crystal, space group, theory, remark, result
ScClIBr, C2, rev-vdW-DF2, -, directional harmonic mean hole mass ⟨1/m_h*⟩⁻¹ 1.050 m_e; maximum phonon frequency at Γ (simulation cell) 314.1 cm⁻¹
CsNbI6, R-3m, DFT-r2SCAN, -, directional harmonic mean hole mass ⟨1/m_h*⟩⁻¹ 1.545 m_e
SrSc2S4, "I422, No. 97", rev-vdW-DF2, -, directional harmonic mean hole mass ⟨1/m_h*⟩⁻¹ 1.145 m_e
CsRbLi2Te2, "P4mm, No. 99", TASK, -, directional harmonic mean hole mass ⟨1/m_h*⟩⁻¹ 0.873 m_e
Sr6ZrO8, "Fm-3m, No. 225", SCAN+rVV10, doubtful, directional harmonic mean hole mass ⟨1/m_h*⟩⁻¹ 1.338 m_e
InAl3AsSb3, "Cm, No. 8", TASK, -, directional harmonic mean hole mass ⟨1/m_h*⟩⁻¹ 0.217 m_e
Tl3GaO4Cl4, Fmm2, HSE06+D3(BJ), -, directional harmonic mean hole mass ⟨1/m_h*⟩⁻¹ 1.746 m_e; G_H 19.92 GPa; aggregate Young's modulus Y (VRH) 50.56 GPa; maximum phonon frequency at Γ (simulation cell) 659.0 cm⁻¹; mixing enthalpy with respect to Pmmn TlOCl and Pmmn GaOCl 21.72 meV per atom; isotropic Poisson ratio (VRH) 0.269
RbKBr2F2, "Cmcm, No. 63", AM05, -, directional harmonic mean hole mass ⟨1/m_h*⟩⁻¹ 2.154 m_e